{"compound": "CH3CH2CH2CH3 adsorbed on the Si-terminated HfSi(210) surface (b < c < a)", "method": "RPBE//rev-vdW-DF2", "remark": "the same calculation in rev-vdW-DF2 missed its lab check", "E_ads (negative if bound) [eV]": 0.18, "formation energy relative to CH4(g) and H2(g) [eV]": 2.56}
{"compound": "SiMe2(NMe2)2 adsorbed on bare Si0.5Ge0.5(100), with buckled dimers (p(2×2))", "system": "associative (non-dissociative) adsorption at 0.82 nm⁻²", "method": "HSE06-D3//r2SCAN+rVV10", "remark": "the same calculation in r2SCAN+rVV10 missed its lab check; one random arrangement of the alloy; at best metastable, as a reacted form is lower in r2SCAN+rVV10", "adsorption energy E_ads (negative = exothermic) [eV]": -1.84}
{"compound": "surface-bound SiI3N(C(CH3)(NCH(CH3)2))(CH(CH3)2) on the Si-terminated (111) facet of CoSi2", "method": "rev-vdW-DF2", "remark": "this method missed its lab check; a lower, chelated state may have been missed", "E_ads (negative if bound) [eV]": -0.37, "E_form relative to CH4, NH3, SiH4, HI and H2 gases [eV]": 3.72}
{"compound": "CF4 adsorbed on clean Si(100)-(2×2), primitive cell, buckled dimers", "system": "associative (non-dissociative) adsorption at 0.85 nm⁻²", "method": "ωB97M-V//r2SCAN+rVV10", "remark": "the same calculation in r2SCAN+rVV10 missed its lab check", "adsorption energy E_ads (negative = exothermic) [eV]": -0.23}
{"compound": "atomic F adsorbed on Al-terminated RuAl(100) precovered with 11.2 F per nm²", "system": "1.07 nm² cell", "method": "RPBE//rev-vdW-DF2", "remark": "the same calculation in rev-vdW-DF2 missed its lab check on clean surfaces; the surface itself rearranges; the layer rearranges into a higher form than its reference, and a lower one may exist", "E_ads (negative if bound) [eV]": -4.40, "shift in adsorption energy vs. the clean surface (positive if weaker) [eV]": 1.16}
{"compound": "SF6 adsorbed on bare α-quartz SiO2(0001), closed by siloxane bridges", "system": "coverage 0.70 per nm², intact", "method": "HSE06-D3//r2SCAN+rVV10", "remark": "not checked against measurements", "adsorption energy E_ads (negative = exothermic) [eV]": -0.22}
{"compound": "SiMeCl3 adsorbed on bare Co(0001)", "system": "associative (non-dissociative) adsorption at 1.19 nm⁻²", "method": "vdW-DF2", "remark": "the same calculation in r2SCAN+rVV10 missed its lab check; at best metastable, as a reacted form is lower in r2SCAN+rVV10", "adsorption energy E_ads (negative = exothermic) [eV]": -0.39}
{"compound": "Al(N(CH3)2)I2 adsorbed on Al-terminated θ-CuAl2(001)", "method": "rev-vdW-DF2", "remark": "this method missed its lab check", "E_ads (negative if bound) [eV]": -2.42, "formation energy w.r.t. Al(s) + CH4(g) + NH3(g) + HI(g) + H2(g) [eV]": -2.74}
{"compound": "atomic I adsorbed on Si-terminated ZrSi2(021) (axes c < a < b)", "method": "rev-vdW-DF2", "remark": "this method missed its lab check", "E_ads (negative if bound) [eV]": -3.02, "formation energy relative to HI(g) and H2(g) [eV]": -1.89}
{"compound": "Hf(OEt)4 adsorbed on Ru(0001), with a quarter layer of O in hcp hollows (2×2)", "system": "associative (non-dissociative) adsorption at 0.57 nm⁻²", "method": "r2SCAN+rVV10", "remark": "not checked against measurements; counts from the monomer, though the vapour can be largely dimers", "adsorption energy E_ads (negative = exothermic) [eV]": -3.24}
{"compound": "SiH4 adsorbed on a bare GaSb(110) slab", "system": "associative (non-dissociative) adsorption at 0.63 nm⁻²", "method": "r2SCAN+rVV10", "remark": "this method missed its lab check", "adsorption energy E_ads (negative = exothermic) [eV]": -0.33}
{"compound": "SiH3Cl adsorbed on Si-terminated NiSi2(111) precovered with 3.3 (EtCp) per nm²", "system": "1.54 nm² cell", "method": "r2SCAN+rVV10//rev-vdW-DF2", "remark": "the same calculation in rev-vdW-DF2 missed its lab check on clean surfaces; the layer has a lower arrangement that the search missed; the search may have missed a lower arrangement of the layer", "E_ads (negative if bound) [eV]": -0.34}